First-principles data

Compound; Symmetry; Case; Theory; Remark; Result
a-Si₃N₄ surface bearing 4.3 NH₂ groups and 4.3 NH groups per nm²; -; reaction NH2* + tBuCOOH → O2CtBu* + NH3 (tBuCOOH = pivalic acid), 10 Pa gas pressure, 1.16 nm² cell; transition-state theory on r2SCAN+rVV10; "this method missed its lab check on sticking probabilities; its edge-sharing tetrahedra may be unusually reactive; one patch of a glass that a learned potential made; the slab has a lower form"; "Arrhenius activation energy for reaction from the adsorbed state (250 °C) 0.85 eV; log10 of the attempt frequency for reaction from the adsorbed state in s⁻¹ at 250 °C 13.1; common logarithm of the forward reaction rate coefficient (per second, from the adsorbed state) at 250 °C 4.9; log10 of the backward rate constant (s⁻¹) at 250 °C 6.1; log10 γ (γ = reaction probability per collision) at 250 °C -3.2"
(Mg, Ti) co-doped layered hexagonal AlN with 4.17% Mg and 4.17% Ti on the cation sites, layers held flat; -; σ = 0, single SQS configuration, Al₄₄Mg₂Ti₂N₄₈; r²SCAN; not checked against measurements; energy above the wurtzite phase 186.3 meV per formula unit
cluster of 6 Mo atoms on TiN(111) where the next N layer is replaced in full by O; -; no reaction with the surface; RPBE; "the same calculation in r2SCAN+rVV10 missed its lab check; an idealized termination"; energy of the heaped or upright form less the flat-lying form -0.52 eV
In-Ga-Zn oxide (amorphous, 5:1:3 metal atomic ratio); -; "O atom (neighbours Ga at 1.85 Å (which has 4 O), Zn at 2.00 Å (4 O), In at 2.11 Å (6 O); 2.42 Å from the defect) at interstitial H (charge 0; as H on metal; nearest metals Zn at 1.7 Å, In at 2.2 Å, Zn at 2.6 Å, Ga at 3.0 Å and Ga at 3.2 Å)"; HSE06 on r2SCAN geometries; "a learned potential made the glass; the structure isn't a minimum in HSE06; this form is never the stable one in HSE06"; "integrated s spin density within the atom's PAW sphere 0.005 electrons; atomic p spin population (PAW sphere) 0.105 electrons"
monoclinic HfO2; P21/c; Fe migration by the interstitial mechanism, path: the lowest for long-range travel, charge +3; GGA-PBEsol; "a change of spin could lower the barrier; a rival form or path lies close; not checked against measurements"; ΔVm (> 0 if the migration barrier rises under compression) 7.1 Å3
one Co atom on free-standing pristine monolayer 1T-PtSe2; -; where it lands, in a periodic sheet of 48 atoms; r2SCAN+rVV10; the spin state depends on the k-mesh; "E_HOMO vs. vacuum level on the side with the atom -4.66 eV; E_LUMO − E_vac (atom side) -4.38 eV"
the reaction CHNC* → CH* + CN* on Ru(0001); -; -; harmonic transition-state theory on rev-vdW-DF2; this method missed its lab check on barriers; "log10 of the forward rate constant in s⁻¹ at 200 °C 8.6; log10 of the forward rate constant in s⁻¹ at 300 °C 9.5; log10 of the forward rate constant in s⁻¹ at 400 °C 10.1; lg(k_rev/s⁻¹) at 300 °C, site-normalised, unit coverages 0.5"
clean RuAl(110); -; "surface Ru atom (bonded to 6 Al and 4 Ru, and to Ti of the adsorbate; 0.1 Å below the adsorbate-free surface's top heavy atom) beside intact adsorbed Ti(OMe)4, at a coverage of 1.00/nm²"; PBEsol ΔSCF on r2SCAN+rVV10 geometries; its lab check passed, but had no case like this; XPS chemical shift of Ru 3d5/2 from the substrate component 0.13 eV
indium monoarsenide (InAs); -; lithium interstitial defect (Liᵢ), [defect] = 1×10²⁰ cm⁻³, q = +1, ignoring scattering from mobile carriers; r2SCAN + T-matrix and Boltzmann transport; "this method missed its lab check on dopants that give free carriers; the defect's scattering is probably a little low; the host's gap nearly or wholly closes in this functional"; "phonon thermal conductivity at 200 K 30.4 W/(m·K); phonon thermal conductivity at 400 K 14.5 W/(m·K); phonon thermal conductivity at 600 K 9.04 W/(m·K)"
Pt(111)/wz-Al₀.₆₇Sc₀.₃₃N(0001)/Pt(111) heterostructure under short-circuit conditions; -; 8 cation planes thick, ordered alloy with zigzag chains of the rarer cation, fcc Pt strained to fit the film, abrupt single-domain model, with 1/3 N removed for each outermost cation at its top interface, at the top electrode; spin-polarized r2SCAN+rVV10 on geometries relaxed without spin; "the same calculation in r2SCAN+rVV10 missed its lab check; includes any change in the interface's bonding"; ΔφBn on switching P from pointing toward the electrode to pointing away from it 1.31 eV
Ir; Fm-3m; Pb on Ir's site; r²SCAN; -; "point-defect relaxation volume from a 216-site supercell calculation 7.8 Å3; shortest defect–Ir distance 2.79 angstrom; Bader net charge of the lead atom forming the defect 0.83 e"
an isolated pair of neutral Nb and Pd atoms; -; lowest electronic state found, head-on collision, by centre-of-mass energy; scalar-relativistic LDA; not checked against measurements; "internuclear separation at closest approach for E = 1000 eV 0.683 angstrom; internuclear separation at closest approach for E = 3000 eV 0.4836 angstrom"